First-principles data

r2SCAN meta-GGA gives Ba10La2Cu3O6N6 [Immm] a surface energy of the lowest termination of the easiest face of 0.31 J/m² and a work function of the lowest termination of the easiest face of 1.66 eV. r2SCAN meta-GGA gives Ti5Se4 [I4/m] (remark: the magnetic order is undecided) a magnetic moment of 0.00 μB/atom. r2SCAN meta-GGA gives Mn2SbTe [P-6m2] (remark: the magnetic order is undecided) a magnetic moment of 0.00 μB/atom. r2SCAN+rVV10 predicts that BaPd8Bi24 [Pm-3] has a density of 10.35 g/cm³, a cohesive energy of 3.21 eV/atom and a states at Fermi level of 0.542 per eV per atom. HSE06, as a correction to r2SCAN+rVV10 gives the (21-31) face of willemite-type zinc germanate (against: CdTe) (remark: about 0.3 eV more on a face of like energy) an ionisation energy by HSE06 of 8.28 eV and an electron affinity by HSE06 of 4.21 eV. r2SCAN meta-GGA predicts that Ru3IrTe8 [Pnma] has a magnetic moment of 0.00 μB/atom. r2SCAN+rVV10, without spin-orbit coupling, averaged at 300 K, over all directions gives arsenic trisulfide [Fd-3m] a mean hole mass of 1.19 mₑ. r2SCAN meta-GGA gives LiHf2N3 [Immm] a magnetic moment of 0.00 μB/atom. a learned potential (on structures that it relaxed and DFT didn't) gives NaBaSnTaO6 [P42/mmc] (ion: Cu, by: interstitial, directions: 1) a migration barrier for interstitial Cu along the easiest path, by a learned potential of 3.65 eV. r2SCAN+rVV10 gives BaRu2Sb2 [I4/mmm] a states at Fermi level of 0.318 per eV per atom. r2SCAN, of the electrons alone, at long wavelengths gives BaVO2(AsO4) [P21/c] a birefringence of 0.142 and a refractive index of 1.889. r2SCAN meta-GGA gives the (10-11) face of HgAs2O6 [P-31m] a surface energy of 0.79 J/m2. r2SCAN meta-GGA predicts that CoPt2B2 [R-3m] has a formation energy of -0.08 eV/atom. r2SCAN meta-GGA gives Bi2ThO4I2 [I4/mmm] an electronic permittivity by r2SCAN of 6.45. r2SCAN meta-GGA predicts that Co2Ni3Te [P63/m] has a largest atomic moment of 2.07 μB, a magnetisation of 0.76 T, a size of the spin polarisation at Fermi level of 55 % and a lead of parallel spins over the best other order of 63 meV per magnetic atom. r2SCAN meta-GGA predicts that NiPd [Fd-3m] has a magnetic moment of 0.51 μB/atom.